Crystal  System  Method  Remark  Energy of the heaped or upright form less the flat-lying form [eV]
5-atom Ru cluster on hydroxylated α-Al₂O₃(0001), with 15.3 bridging OH per nm²  before reaction with the surface  rev-vdW-DF2  the same calculation in r2SCAN+rVV10 missed its lab check; the flat form isn't level  -0.94